First-principles data

- ruthenium aluminide (Pm3̄m, No. 221), substitutional-interstitial Ti-C pair (Ti on the Al site), CsCl structure type, 108 lattice sites, pair separation 1.98 Å, no common host nearest neighbours, C with 1 Al and 4 Ru nearest neighbours: DFT (r2SCAN) d_min(C-Al) 1.91 Å